{"formula": "Ge₂Si", "sg": "I4̄m2", "xc": "GW (G0W0@PBE)", "calculated direct band gap [eV]": 0.953}
{"formula": "phenacite-type germanium nitride", "xc": "HSE06@PBE", "calculated direct band gap [eV]": 3.630}